| formula | case | method | vacuum work function [eV] |
|---|---|---|---|
| 3R-Nb₂CS₂ (0001) surface | top layer S, then Nb | r2SCAN+rVV10 | 5.79 |